Computed values

HfSi2GeO8 (No. 65) by TASK => hole conductivity effective mass (directional harmonic mean) 1.579 m_e
YBiO2Se (No. 63) by revTPSS => conduction-band effective mass 0.55 m_e
calcite-type CdCO3 by PET-OMAD-S (machine-learned potential) => GH 35.86 GPa, Young's modulus (Voigt–Reuss–Hill average) 96.13 GPa, c11 187.2 GPa, c12 97.38 GPa, c13 75.77 GPa, c33 98.86 GPa
Ga4PAs2Sb (No. 82), -1% strain applied along the [110] axis by DFT-HSE06 => a 5.715 Å, unit-cell edge length c 11.52 Å, ρ 5.134 g/cm³, mean distance to the closest neighbouring atom 2.438 Å, shortest As–X distance (X in the first shell) 2.448 Å, longest As–neighbour distance in the first coordination sphere 2.490 Å
Tl2HSeBr (P21/m), +1.2% biaxial strain in the (001) plane by DFT-r2SCAN => lowest zone-centre optic mode frequency (negative when imaginary) 17.10 1/cm, average high-frequency dielectric constant 5.905, orientationally averaged refractive index in the long-wavelength limit 2.430
Na3HCl2 (P-3m1) by DFT-r2SCAN => V/N 19.7 Å³ per atom
chalcopyrite ZnSiSb2, under biaxial strain of -0.5% in the (100) plane by optB88-vdW => V/N 28.2 Å³ per atom
GdFe2 (F-43m) by DFT-r2SCAN (remark: doubtful) => V/N 16.6 Å³ per atom